Simulation summary

We ran r2SCAN+rVV10 on AgSi3As5 (C2/m) and found that its cell volume per atom is 23.0 Å³ per atom.